Simulation summary

compound, space group, system, theory, result
Pb3SnTe4, Cmmm, -, r²SCAN, lowest Γ-point phonon frequency excluding acoustic modes (imaginary reported as negative) -30.44 cm^-1
BeZn4S3Te2, R3m, -, PET-OMat-S (machine-learned potential), ΔHf -0.57 eV/atom
ordered Mg0.2Cd0.4Hg0.4S, R3m, -, r²SCAN, crystal density 5.365 g/cm3; average nearest-neighbor distance 2.521 Å; unit-cell edge length a 4.144 Å; unit-cell edge length c 50.60 Å; average distance from the S site to its 4 nearest neighbors 2.536 Å
PdPt2As2, R-3m, in the PdPt2Sb2 lattice, GGA-PBEsol, DOS within ~0.2 eV of EF 0.435 states/eV per atom